First-principles data

crystal, system, theory, remark, result
"Si(110), with one H on each top Si atom", "surface Si atom (bonded to H and 2 Si, and to O of the adsorbate; 0.3 Å above the adsorbate-free surface's top heavy atom; one of 2 alike) beside reacted RuO4 (split into HO3Ru (with H from the slab, on Si) and O (on Si)), coverage 0.80 per nm²", r²SCAN on r²SCAN+rVV10 geometries, other products may be lower, Si Bader charge (ground state) 1.33 e; q_Bader(Si) with the core hole (hole charge included) 0.49 e; initial-state Si 2p3/2 CLS range over like atoms (max − min) 0.10 eV
4H-SiC, "Al substituting for Si next to Cl substituting for C, 4H polytype, charge -2, on the C site with 4 Si at 1.88 to 1.90 Å and the Si site with 4 C at 1.88 to 1.89 Å, atom: Si with 3 C at 1.85 Å and 3 Si at 2.47 to 2.49 Å, 2.6 Å from the defect", r²SCAN, -, net Bader charge on Si in the ground state 1.87 e; change in Si Bader charge relative to the perfect crystal -0.86 e
low-cristobalite SiO2(101) covered with OCH3 at an areal density of 4.9 nm⁻², "Si atom (in Cl3Si; bonded to 3 Cl, and to O of the surface) of reacted SiCl4 (split into Cl3Si (on O) and CH3Cl (with CH3 from the slab, with no bond to the surface)), areal coverage of 0.61 per square nanometer", r²SCAN on r²SCAN+rVV10 geometries, other products may be lower, Si Bader charge (ground state) 3.01 e; q_Bader(Si) with the core hole (hole charge included) 2.68 e; adsorbate's uptake of Bader electrons in response to core ionisation (overstates the charge transfer) 0.22
bare β-Si3N4(10-10), "surface Si atom (bonded to 3 N, and to C of the adsorbate; 0.5 Å above the adsorbate-free surface's top heavy atom; one of 2 alike) beside reacted InMe3 (split into CH3In (on N) and 2 × CH3 (on Si)), coverage 0.76 per nm²", r²SCAN on r²SCAN+rVV10 geometries, other products may be lower, Si Bader charge (ground state) 3.03 e; q_Bader(Si) with the core hole (hole charge included) 2.77 e; initial-state Si 2p3/2 CLS range over like atoms (max − min) 0.24 eV
H:Si0.5Ge0.5(100)-(2×1) with both atoms of every dimer singly H-terminated, "surface Si atom (bonded to 3 Ge, and to Al of the adsorbate; level with the adsorbate-free surface's top heavy atom) beside the adsorbed product of the step Si-H* + AlMe3 → Si-AlMe2* + CH4, areal coverage of 0.82 per square nanometer", r²SCAN on r²SCAN+rVV10 geometries, one random arrangement of the alloy; the product may have lower forms, Si Bader charge (ground state) -0.27 e; q_Bader(Si) with the core hole (hole charge included) -0.94 e
fluorinated monoclinic HfO2(-111) surface (18.3 F/nm²), "Si atom (bonded to 3 H and N; Si-N 1.75 Å; one of 2 alike) of intact adsorbed trisilylamine, areal coverage of 0.76 per square nanometer", r²SCAN on r²SCAN+rVV10 geometries, "the surface is metastable, as it has a lower form; a bond of the surface opens", Si Bader charge (ground state) 2.74 e; q_Bader(Si) with the core hole (hole charge included) 2.06 e; adsorbate's uptake of Bader electrons in response to core ionisation (overstates the charge transfer) 0.07; initial-state Si 2p3/2 CLS range over like atoms (max − min) 0.17 eV